compound & theory & remark & result \\
\hline
lone aluminum atom on a free-standing one-layer h-BN membrane with a 21.8° pentagon/heptagon tilt grain boundary of the N-N bonded type & rev-vdW-DF2 on r²SCAN+rVV10 geometries & the same calculation in r2SCAN+rVV10 missed its lab check; the highest hop lies on one face, not in the crossing & penetration transition-state energy vs. free atom -0.04 eV; energy relative to an adatom on the pristine sheet at the transition state for passing through 0.28 eV \\
one Nb atom on defect-free freestanding single-layer 1H-WSe$_{2}$ & HSE06+rVV10 on r²SCAN+rVV10 geometries & the same calculation in r2SCAN+rVV10 missed its lab check & penetration transition-state energy vs. free atom -0.87 eV \\
one Ti atom on free-standing pristine monolayer 1H-WSe2 & RPBE on r²SCAN+rVV10 geometries & the same calculation in r2SCAN+rVV10 missed its lab check; the highest hop lies on one face, not in the crossing & penetration transition-state energy vs. free atom -0.75 eV \\
single W atom on freestanding 1T-HfSe$_{2}$ monolayer with one Se vacancy in the top Se layer & RPBE on r²SCAN+rVV10 geometries & the same calculation in r2SCAN+rVV10 missed its lab check; may not be converged & penetration transition-state energy vs. free atom -2.57 eV; energy relative to an adatom on the pristine sheet at the transition state for passing through 1.27 eV \\